Computed values

Formula; Space group; Method; Remark; Alloy formation enthalpy from the Fm-3m parent compounds AuIn₂ and NiIn₂ [meV/atom]
In₄AuNi; P4/mmm, tetragonal; PET-OMAD-S (machine-learned potential); doubtful: the cell and its end members may not have kept one structure; -1.604
NiAu3In8; Pm-3m; OFR2; doubtful; -0.027